Computed values

## Mg2HgTe3 in Cc
HSE06 results
calculated band gap: 2.1 eV

## TlLaO3 in P21/m
HSE06 results
calculated band gap: 2.7 eV